Simulation summary

r2SCAN with half a core hole run on amorphous InGaZnO4 of low density (5.53 g/cm³), O atom (neighbours Ga at 1.81 Å (which has 4 O), Zn at 1.92 Å (4 O), In at 2.17 Å (4 O); 3.32 Å from the defect) at an O vacancy (charge 0; the missing O was bonded to 2 In and 1 Ga; nearest metals In at 1.5 Å, Ga at 1.7 Å, In at 2.5 Å, Zn at 3.2 Å and In at 3.5 Å), 1 eV broadening, energy scale calibrated to ZnO's measured peak (remark: such values missed their lab check; a learned potential made the glass) finished: energy position of peak 5 of 5 in the O K-edge X-ray absorption near-edge structure = 544.0 eV